PET-OMAD-S+D3(BJ) (machine-learned potential) run on GaAl4N5 (R3m) finished: cell volume per atom = 10 A^3/atom
GGA-PBEsol run on stannite Ag2CoSnS4, (100) in-plane biaxial strain of +0.8% finished: cell volume per atom = 21 A^3/atom